{"compound": "TaMnFeSn", "space_group": "F-43m, no. 216", "method": "HISS", "bulk modulus K [GPa]": 247}
{"compound": "MgBiS₂I", "space_group": "C2/m, no. 12", "method": "PET-MAD-S 1.6 (machine-learned potential)", "bulk modulus K [GPa]": 35}
{"compound": "AgBiSTe", "space_group": "R3m", "method": "DFT (LDA)", "bulk modulus K [GPa]": 72}
{"compound": "ordered BeCd₀.₅Zn₀.₅Se₂", "space_group": "Amm2, no. 38", "method": "PET-MAD-S 1.6 (machine-learned potential)", "bulk modulus K [GPa]": 63}
{"compound": "Hf₂ZrC₂", "space_group": "R-3m, no. 166", "method": "DFT-PBEsol", "bulk modulus K [GPa]": 162}
{"compound": "ordered GaAlTe₂.₅Se₀.₅", "space_group": "P1, no. 1", "method": "DFT-PBEsol", "bulk modulus K [GPa]": 26}
{"compound": "ScPt₂In", "space_group": "P6₃/mmc, no. 194", "method": "PET-OMat-S (machine-learned potential)", "bulk modulus K [GPa]": 134}
{"compound": "Cs3TlCl4", "space_group": "I4/mmm", "method": "DFT-PBEsol", "bulk modulus K [GPa]": 16}
{"compound": "BaSrGaGe", "space_group": "Amm2, no. 38", "method": "DFT-PBEsol", "bulk modulus K [GPa]": 31}
{"compound": "La2Al2O2Se3S", "space_group": "Pmc21", "method": "HISS", "bulk modulus K [GPa]": 82}
{"compound": "Ca2AuAg", "space_group": "P4/mmm", "method": "DFT-PBEsol", "bulk modulus K [GPa]": 50}
{"compound": "Mg₆Au₂Pd", "space_group": "P-3m1, no. 164", "method": "DFT-PBEsol", "bulk modulus K [GPa]": 67}